1. H–Si(100)(2×1) with one Si–H bond per dimer atom, surface Si atom (bonded to 3 Si, and to Zr of the adsorbate; 0.2 Å above the adsorbate-free surface's top heavy atom) beside the adsorbed product of the step Si-H* + Zr(NMe2)4 → Si-Zr(NMe2)3* + HNMe2, at a coverage of 0.85/nm²: PBEsol ΔSCF on r2SCAN+rVV10 geometries (remark: its lab check passed, but had no case like this; the product may have lower forms) core-level Si 2p3/2 binding energy (from the vacuum level of the adsorbate-free surface, calibrated to one measured line) 103.65 eV, core-level Si 2p3/2 binding-energy shift (relative to the substrate's own line) -0.34 eV
2. amorphous SiO2 with 4.1 OH per nm², Si atom (in C7H9O2Si; bonded to 2 O and C, and to O of the surface) of the adsorbed product of the step O-SiPh(OMe)2* + H2O → O-SiPh(OH)(OMe)* + MeOH (earlier: SiPh(OMe)3 binds at O-H and loses OMe as MeOH), coverage 0.69 per nm²: r2SCAN ΔSCF on r2SCAN+rVV10 geometries (remark: its lab check passed, but had no case like this; one small patch, and a learned potential made the glass; the surface is metastable, as it has a lower form; the product may have lower forms) core-level Si 2p3/2 binding energy (from the vacuum level of the adsorbate-free surface, calibrated to one measured line) 108.00 eV, core-level Si 2p3/2 binding-energy shift (relative to the substrate's own line) -0.86 eV, initial-state part of the Si 2p3/2 shift (relative to the substrate's own line) -0.80 eV, final-state (screening) part of the Si 2p3/2 shift (relative to the substrate's own line) -0.06 eV
3. clean (010) face of orthorhombic NiSi (Pnma, shortest axis b), surface Si atom (bonded to 4 Ni and Si, and to P of the adsorbate; 0.1 Å above the adsorbate-free surface's top heavy atom; one of 2 alike) beside reacted PH3 (split into PH2 (on Si) and H (on Si)), at a coverage of 0.89/nm²: RPBE ΔSCF on r2SCAN+rVV10 geometries (remark: its lab check passed, but had no case like this; the thin slab distorts; the surface is metastable, as it has a lower form; other products may be lower) core-level Si 2p3/2 binding energy (from the Fermi level, calibrated to one measured line) 99.57 eV, core-level Si 2p3/2 binding-energy shift (relative to the substrate's own line) -0.11 eV